[hybrid DFT (HSE06)] Ru4Ca2Ge2AsP (#38): polycrystalline P-wave velocity = 5.580 km s⁻¹, isotropic aggregate V_S = 3.269 km s⁻¹, θ_D from the mean sound velocity = 417.2 K
[DFT (LDA)] Ga2SbN2As (#156): E_f = 0.08 eV per atom
[DFT (PBEsol)] Zn7CaO8 (#156), (10-10) plane strained biaxially by +0.75% (remark: doubtful): ε(0) = 10.0
[DFT (r2SCAN)] PtTl2Br5Cl (#107): volumetric mass density = 6.380 g cm⁻³, average nearest-neighbor distance = 2.699 Å, a = 7.287 Å, c-axis lattice parameter = 10.18 Å, mean shortest distance from Cl to any other atom = 2.348 Å, mean shortest distance from Br to any other atom = 2.476 Å
[SCAN0] FrCsAt2 (P4/mmm): computed direct band gap = 4.543 eV
[BKS (force field)] alpha-cristobalite SiO2 (#92), uniaxial strain ∥ [001]: +2%: strain energy = 0.718 meV per atom, stress along the uniaxial loading direction (positive for tension) = 0.812 GPa
[HISS] TiZrGe (#129): mean atomic volume = 17.9 Å³/atom
[DFT (PBEsol)] Ti2WAl (Fm-3m): room-temperature resistivity = 37.2 micro-ohm cm